Simulation summary

HSE06 ΔSCF on r2SCAN+rVV10 geometries run on dehydrated amorphous SiO2 with strained, exposed Si sites and 1.4 free OH/nm², O atom (in C2H3O2; bonded to C, and to Si of the surface) of reacted acetic acid (split into C2H3O2 (on Si) and H (on O)), coverage 0.69 per nm² (remark: not checked against measurements; one small patch, and a learned potential made the glass; the surface is metastable, as it has a lower form; other products may be lower) finished: O 1s binding energy shift relative to O bonded to C in gas-phase AcOH = 0.99 eV
HSE06 ΔSCF on r2SCAN geometries run on C (Fd-3m), B on C's site next to O on C's site, charge +1, atom: O with 3 C at 1.63 Å and 1 B at 1.69 Å, part of the defect (remark: such values missed their lab check) finished: O 1s BE shift referenced to the O_i defect with charge 0 = 3.98 eV